Computed values

r2SCAN+SOC gives HfRh4In2Si [P4/mmm] (-2% biaxial strain in the (001) plane) (remark: doubtful) an elastic strain energy of 8.123 meV atom⁻¹. DFT-r2SCAN gives Pb2CdSSe2 [I4mm] (-0.8% biaxial strain in the (001) plane) an elastic strain energy of 1.517 meV atom⁻¹ and a direction-averaged in-plane stress σip (positive for tension) of -1.030 GPa. r2SCAN+D3(BJ) predicts that C2H12Ga2N2 [P21/c] (+2.25% shear strain between [001] and [010]) has an elastic strain energy of 0.170 meV atom⁻¹ and a τ_shear of 0.222 GPa. DFT (LDA) predicts that Ca2TeF2 [P-3m1] (-1.5% biaxial strain in the (11-20) plane, other dimensions held) has an elastic strain energy of 4.535 meV atom⁻¹ and a direction-averaged in-plane stress σip (positive for tension) of -2.517 GPa. SevenNet-l3i5 (machine-learned potential) gives BaSrCo4P8 [P4/mmm] (+3% biaxial strain in the (001) plane, other dimensions held) an elastic strain energy of 22.01 meV atom⁻¹ and a direction-averaged in-plane stress σip (positive for tension) of 6.257 GPa. DFT-PBEsol gives In2Al4PSb5 [Cm] (-3.6% biaxial strain in the (001) plane, other dimensions held) (remark: doubtful: two programs disagree under PBEsol) an elastic strain energy of 33.48 meV atom⁻¹. DFT-PBEsol gives Mg3P2O8 [Cmce] (+2% biaxial strain in the (001) plane) an elastic strain energy of 4.790 meV atom⁻¹ and a direction-averaged in-plane stress σip (positive for tension) of 4.000 GPa. rev-vdW-DF2 predicts that Nb2CSe2 [R-3m] (+1% biaxial strain in the (0001) plane) has an elastic strain energy of 2.833 meV atom⁻¹ and a direction-averaged in-plane stress σip (positive for tension) of 2.705 GPa. PET-OMat-S (machine-learned potential) predicts that MgCuZn2Se4 [I-42m] (+2% uniaxial strain along [100]) has an elastic strain energy of 0.872 meV atom⁻¹ and a σ (uniaxial, tension positive) of 0.580 GPa. PET-OMAD-S (machine-learned potential) predicts that MgSiO3 post-perovskite [Cmcm] (-3% biaxial strain in the (001) plane, other dimensions held) has an elastic strain energy of 26.81 meV atom⁻¹ and a direction-averaged in-plane stress σip (positive for tension) of -18.89 GPa. DFT (LDA) gives CsSbTe2 [R3m] (+3.6% shear strain between [0001] and [11-20]) an elastic strain energy of 3.183 meV atom⁻¹ and a τ_shear of 0.744 GPa. PET-OMat-S (machine-learned potential) gives Co3GaAl2In [C2/m] (-3% biaxial strain in the (001) plane) an elastic strain energy of 24.17 meV atom⁻¹ and a direction-averaged in-plane stress σip (positive for tension) of -9.788 GPa. PET-OMAD-S (machine-learned potential) predicts that V2MoO8 [Cmm2] (+2% biaxial strain in the (010) plane) has an elastic strain energy of 4.857 meV atom⁻¹ and a direction-averaged in-plane stress σip (positive for tension) of 2.931 GPa. DFT-PBEsol gives Hf2CrMn3 [R-3m] (-1.2% biaxial strain in the (10-10) plane) (remark: doubtful) an elastic strain energy of 4.116 meV atom⁻¹. r2SCAN+rVV10 predicts that Ge2Ga2Te5 [P-3m1] (+1% biaxial strain in the (0001) plane) (remark: doubtful) has an elastic strain energy of 1.382 meV atom⁻¹. DFT-r2SCAN gives InGeP [P3m1] (+0.75% biaxial strain in the (0001) plane) an elastic strain energy of 1.144 meV atom⁻¹ and a direction-averaged in-plane stress σip (positive for tension) of 1.084 GPa. PET-MAD-S 1.6 (machine-learned potential) predicts that Ag2GeS2Te [Imm2] (+3% shear strain between [001] and [100]) has an elastic strain energy of 1.300 meV atom⁻¹ and a τ_shear of 0.506 GPa. MACE-MPA-0 (machine-learned potential) gives RuO2 [P42/mnm] (+6.75% shear strain between [100] and [001]) an elastic strain energy of 12.88 meV atom⁻¹ and a τ_shear of 5.522 GPa. DFT (LDA) gives WZ GaAs (+3% biaxial strain in the (11-20) plane, other dimensions held) an elastic strain energy of 20.90 meV atom⁻¹ and a direction-averaged in-plane stress σip (positive for tension) of 4.604 GPa. PET-MAD-S 1.6 (machine-learned potential) gives NbCr3Al2C2 [P3m1] (-3% biaxial strain in the (0001) plane) an elastic strain energy of 21.81 meV atom⁻¹ and a direction-averaged in-plane stress σip (positive for tension) of -10.80 GPa. PET-OMat-S (machine-learned potential) predicts that ε-Ti2N [P42/mnm] (-1.5% uniaxial strain along [001]) has an elastic strain energy of 3.270 meV atom⁻¹ and a σ (uniaxial, tension positive) of -4.582 GPa. PET-MAD-S 1.6+D3(BJ) (machine-learned potential) predicts that NaGaCr2O8 [C2/m] (+3.6% biaxial strain in the (100) plane) has an elastic strain energy of 12.08 meV atom⁻¹ and a direction-averaged in-plane stress σip (positive for tension) of 3.933 GPa. DFT-PBEsol gives Ni3Ti-type TiPt3 (+1% biaxial strain in the (0001) plane) an elastic strain energy of 3.989 meV atom⁻¹ and a direction-averaged in-plane stress σip (positive for tension) of 4.613 GPa. MACE-MPA-0 (machine-learned potential) gives SrTi3O7 [P21/m] (+2% uniaxial strain along [100]) an elastic strain energy of 1.484 meV atom⁻¹ and a σ (uniaxial, tension positive) of 1.823 GPa.